{"formula": "asymmetric 52.2° Σ75 (3 -4 0)/(2 -11 10) grain boundary of CsCl-type RuAl with interstitial carbon", "case": "number 3 of 125 candidate sites, most stable first, ranked by a machine-learned force field, solute areal density 0.75 nm⁻²", "xc": "DFT (PBEsol)", "remark": "not checked against measurements", "E_seg (vs. most stable site in bulk RuAl, negative = bound) [eV]": -1.44}